We ran r²SCAN on Ni3CuPt2 (space group C2/m) and found that its mean Pt–neighbor distance (12 nearest neighbors) is 2.618 angstrom and its mean Cu–neighbor distance (12 nearest neighbors) is 2.606 angstrom.